Compound  Space group  System  Functional  Remark  Result  measured
CoNi  R-3m  -  r²SCAN  -  G-modulus 107 GPa; elastic modulus (E) 277 GPa  CoNi (fcc, Fm-3m): shear modulus 69.6 GPa, Young's modulus 183.4 GPa (tensile test)
LiY2SbO6  R3  -  r²SCAN  -  V/N 13.0 A^3/atom  -
Be2GeSiP4  I-42m  (111) slab  r2SCAN+rVV10  may be polar  surface energy γ 1.50 J/m^2  -
Mg2InPN4  I-42m  (110) slab  r2SCAN+rVV10  -  surface energy γ 2.33 J/m^2  -